Simulation summary

| compound | space group | system | observed | method | remark | result |
|---|---|---|---|---|---|---|
| Sn₂InCu(110) surface | P4/mmm | 9.1-Å-thick slab | - | r2SCAN+SOC | - | surface energy 0.32 J/m² |
| ordered Ba₀.₅Ca₀.₅RhGe | P4mm | neutral Rh vacancy, 24-atom supercell, referenced to the pure elements | - | r2SCAN | - | formation energy 2.18 eV |
| Mo₂C(010) surface | Pnnm | 5.2-Å-thick slab | - | r2SCAN+SOC | - | average DOS within approximately ±0.2 eV of the Fermi level 0.846 states/eV per atom |
| CoFe₄(101̄0) surface | P3̄m1 | 8.4-Å-thick slab | - | PBEsol | doubtful | surface energy 3.27 J/m² |
| V3Mn2Al2 | R-3m | - | - | PBEsol | - | volume 12.5 Å³ per atom |
| Sc5CN4 | I4/m | (001) surface, 9.0 Å film | - | HISS | doubtful: it includes the strain energy of another functional's geometry | surface energy 1.47 J/m² |
| VTiO₄ | Pmc2₁ | neutral vanadium vacancy, 24 atoms per supercell | - | ωB97X | - | theoretical largest gap near E_F 8.361 eV; theoretical electronic gap between occupied and empty levels 8.361 eV; total spin magnetic moment of the cell 1 Bohr magnetons; highest spin moment of any atom 0.739 Bohr magnetons |
| Ru₂YGeSi(100) surface | I4mm | 4.2-Å-thick slab | - | r2SCAN+rVV10 | - | E_vac − E_F 4.46 eV |
| Ni₂Ge | P6₃/mmc | - | - | PBEsol+DMFT | - | long-time d-shell moment in the paramagnet (maximum over sites) 0.085 Bohr magnetons; maximum instantaneous local moment of a d shell 0.995 Bohr magnetons |
| TiPdPb | F-43m | Ga substituting for Pb, 1 in 8 | - | r2SCAN+rVV10 | - | substitution energy E_sub -0.21 eV |
| Bi₂NdLi₃(101̄0) surface | P3̄m1 | 4.0-Å-thick slab | - | r2SCAN | - | average DOS within approximately ±0.2 eV of the Fermi level 0.595 states/eV per atom; highest spin moment of any atom 3.106 Bohr magnetons |
| InSc₄YN₆ | Pm | neutral Sc vacancy (site 4 of 4), 24 atoms per supercell | - | HSE06 | doubtful: the moment doesn't fit the electron count, so bands are partly filled on this k-mesh | theoretical largest gap near E_F 1.219 eV; theoretical electronic gap between occupied and empty levels 0.000 eV; total spin magnetic moment of the cell 2 Bohr magnetons; highest spin moment of any atom 0.458 Bohr magnetons |
| IrRuO₄ | Cmmm | neutral Ir vacancy, 24-atom supercell, referenced to the pure elements | - | SevenNet-l3i5 (machine-learned potential) | - | formation energy 2.65 eV |
| RhTiBaP₂ | I4̄m2 | neutral Ti vacancy, 25 atoms per supercell | - | OFR2 | - | average DOS within approximately ±0.4 eV of the Fermi level 0.574 states/eV per atom |
| Al₃Au₄Sr₂Ge | P4̄m2 | Ga atom occupying a Ge lattice site, 1/4 substitution | - | HSE06 | - | substitution energy E_sub -0.41 eV |
| Ga₇LiNb₁₀ | Cm | closely spaced impurity pair | - | SOGGA | doubtful: it includes the strain energy of another functional's geometry | pair interaction energy (negative = attractive) -0.970 eV |
| Al₂ZnCu₃(001) surface | Imma | 6.3-Å-thick slab | - | HSE06 | - | E_vac − E_F 4.69 eV |
| Zn₂Lu(110) surface | Imma | 9.1-Å-thick slab | - | r2SCAN+SOC | - | theoretical bandgap 0.00 eV |
| Bi₂Te₂Se(100) surface | P2₁/m | 12.3-Å-thick slab | bulk Bi2Te2Se (R-3m): band gap = 0.3 eV | HSE06 | - | theoretical bandgap 0.89 eV |
| IrIn2 | I4/mcm | (100) surface, 12.8 Å film | - | PBEsol | - | theoretical bandgap 0.00 eV |
| Ag3Cu | - | (110) film, about 8 Å thick ({100} on the underlying cubic axes), with Zn for the outermost Ag | - | HSE06 | doubtful | E_vac − E_F 4.09 eV |
| Ni₆PtGe | P6̄m2 | neutral Ni vacancy (site 2 of 2), 24-atom supercell, referenced to the pure elements | - | PET-OMat-S (machine-learned potential) | - | formation energy 1.02 eV |
| Sn₁₂Sr₃P₂Se₁₃ | P1 | closely spaced impurity pair | - | r2SCAN | doubtful: the reference from which the result counts may be unsound | pair interaction energy (negative = attractive) -0.209 eV |
| Al₁₀Nb₃Ti₃ | Cmmm | - | - | HSEsol | - | average DOS within approximately ±0.4 eV of the Fermi level 0.348 states/eV per atom |
| Pd₂YSi | P6₃/mmc | - | - | BLYP | - | theoretical bandgap 0.00 eV |
| Rh₃Cr₂ | I4/mmm | - | - | PBEsol | - | volume 12.7 Å³ per atom |
| PdRb₂F₆ | Fm3̄m | - | - | HSE06 | - | theoretical bandgap 4.78 eV |
| NiRhScY | F4̄3m | Nb atom occupying a Sc lattice site, 1/8 substitution | - | rev-vdW-DF2 | - | average DOS within approximately ±0.4 eV of the Fermi level 0.686 states/eV per atom |
| MnHgSe2 | R-3m | (11-20) surface, 10.0 Å film | - | PET-OMat-S (machine-learned potential) | - | surface energy 0.38 J/m² |
| Al₅W | C2/c | Ta atom occupying a W lattice site, 1/6 substitution | - | SG4 | - | average DOS within approximately ±0.4 eV of the Fermi level 0.240 states/eV per atom |
| Zn₂K₃F₇ | I4/mmm | - | a = 4.063, c = 21.22 Å (Sr3Ti2O7 type) | r2SCAN | - | cell length a 4.054 angstrom; c-axis lattice parameter 21.10 angstrom |
| Rb₂TeSe₂(110) surface | Cmc2₁ | 6.3-Å-thick slab | - | LDA | - | theoretical lowest direct band-gap energy E_dir 1.456 eV |